First-principles data

Crystal; Symmetry; Case; Theory; Remark; Result
gas-phase protolysis CoCp2 + HCOOH → Co(HCOO)Cp + CpH; -; -; PW6B95-D3(BJ)//ωB97X-D3(BJ); the same calculation in ωB97M-V missed its lab check on transition metals' reaction enthalpies; enthalpy change from reactants to products at 298 K 22.9 kJ mol⁻¹
(OH + H)/Si(100)-(2×1) (one pair per dimer, all OH on one side of the row); -; "surface O atom (bonded to H and Si, and to Al of the adsorbate; donating an H bond to O; 0.1 Å below the adsorbate-free surface's top heavy atom) beside intact adsorbed AlCl3, coverage 0.85 × 10¹⁴ cm⁻²"; r2SCAN on r2SCAN+rVV10 geometries; -; "Bader effective charge of oxygen in the ground state -1.60 e; Bader charge on core-ionised O, counting the hole's positive charge -0.98 e"
monoclinic hafnia; P21/c; lithium interstitial defect, charge state +1; HSE06; -; "distance between Li and its nearest O neighbour 1.80 Å; distance between Li and its 2nd closest neighboring O atom 1.86 Å; Li–O distance (3rd nearest O atom) 2.06 Å; d(Li–O) for the 4th–5th nearest O atoms 2.13 Å; distance between Li and its nearest Hf neighbour 2.41 Å; distance between Li and its 2nd closest neighboring Hf atom 2.57 Å"
single Ge_Al defect 1.1 Å beneath the Al-terminated Al3Ti(110) surface; -; -; rev-vdW-DF2; -; "height of Ge relative to the top atomic plane of the clean surface -0.98 Å; off-centre displacement of the germanium atom 0.13 Å; distance from the germanium atom to its nearest titanium neighbor 2.65 Å; distance from the germanium atom to its nearest aluminum neighbor 2.78 Å; QTAIM charge of Ge -1.17 e; maximum host-atom displacement 0.08 Å"